Within r2SCAN, an H atom (of a hydroxyl; nearest O at 1.001 and 1.66 Å; its O has Zn at 2.18 Å (which has 6 O), In at 2.20 Å (3 O), In at 2.28 Å (6 O)) at interstitial H (charge -1; as a hydroxyl; nearest metals Zn at 2.2 Å, In at 2.4 Å, In at 2.6 Å, In at 2.8 Å and Ga at 3.3 Å) in amorphous In-Ga-Zn-O (In:Ga:Zn = 2:3:1) (remark: such values missed their lab check, which had only other elements; a learned potential made the glass; metals trap two of the electrons, and in HSE06 such forms are almost never as stable as charge +1) is found to have a quadrupole coupling C_Q of ²H of 0.194 MHz and a field-gradient asymmetry η of 0.08.

Within r2SCAN, an H atom (of a hydroxyl; nearest O at 0.966 and 3.04 Å; its O has Zn at 1.98 Å (which has 4 O), Zn at 2.10 Å (3 O), In at 2.54 Å (6 O)) at interstitial H (charge -1; as a hydroxyl; nearest metals Zn at 2.6 Å, Zn at 2.7 Å, In at 3.0 Å, Ga at 3.5 Å and In at 3.8 Å) in low-density amorphous structure of InGaZnO<sub>4</sub> at 4.75 grams per cubic centimetre (remark: such values missed their lab check, which had only other elements; a learned potential made the glass; the structure isn't a minimum in HSE06; metals trap two of the electrons, and in HSE06 such forms are almost never as stable as charge +1; includes a lasting rearrangement of the glass) is found to have a quadrupole coupling C_Q of ²H of 0.304 MHz and a field-gradient asymmetry η of 0.02.